{"compound": "3C-silicon carbide", "experiment": "band gap = 2.2 eV (3C, bulk)", "method": "PBEsol+D3", "calculated band gap [eV]": 1.2}
{"compound": "RuPdSi4 (ruthenium palladium silicide)", "space_group": "R-3m", "system": "(11-20) surface, film thickness 4.0 Å", "method": "DFT (PBE)", "calculated band gap [eV]": 0.0}
{"compound": "SnO2", "space_group": "I4/m", "experiment": "SnO2 (rutile, P42/mnm): band gap = 3.7 eV (0 K)", "method": "DFT (PBEsol)", "calculated band gap [eV]": 2.0}
{"compound": "Si6GeC3Sn2", "space_group": "Cm", "method": "rev-vdW-DF2", "calculated band gap [eV]": 0.0}